DFT results

| formula | system | functional | remark | net energy change from isolated reactants to isolated products [eV] | relative energy of the adsorbed product state before desorption (separated reactants = 0) [eV] | desorption energy of the gaseous byproduct [eV] |
|---|---|---|---|---|---|---|
| α-cristobalite SiO2(101) surface with 4.9 single silanol groups/nm² | reaction Mg-O-H* + ZnEt2 → Mg-O-ZnEt* + C2H6 (next cycle's ligand exchange; following O-H* + MgCp2 → O-Mg(C5H5)* + CpH and then O-Mg(C5H5)* + H2O → O-Mg(OH)* + CpH; the grafted Mg is bonded to two O and one OH of the surface), calculated in a cell of 1.63 square nanometers | r2SCAN+rVV10 | not checked against measurements; other bonds change too; the starting surface has a lower form | -2.34 | -2.52 | 0.18 |